Calculated properties

HISS run on Si dangling bond with N, N, O back bonds plus an extra CH3, near the interface of Si4O5N2 and Si(001), 1.9 Å into the amorphous Si4O5N2 from interface 1 (remark: one site in one model; the site was built around H, so may be tight; a lower structure may be missing; not checked against measurements) finished: passivation reaction energy (negative if exothermic) exchanging atoms with graphite and H2 molecules (Fermi level at mid-gap of Si) = -2.09 eV, ΔE_pass (from CH4, 1/2 H2 released, E_F at Si midgap, negative if exothermic) = -0.64 eV
r2SCAN run on O dangling bond (backed by one Si) with added CH3 near the interface of SiO2 on the polar faces of 4H-SiC, 3.3 Å into the amorphous SiO2 from interface 1, the Si face, (0001), of 4H-SiC against SiO2 (remark: one site in one model; the site was built around H, so may be tight; a lower structure may be missing; not checked against measurements) finished: passivation reaction energy (negative if exothermic) exchanging atoms with graphite and H2 molecules (Fermi level at mid-gap of 4H-SiC) = -1.35 eV, CH4-based passivation reaction energy with 1/2 H2 by-product (negative if exothermic), Fermi energy at mid-gap of 4H-SiC = -0.11 eV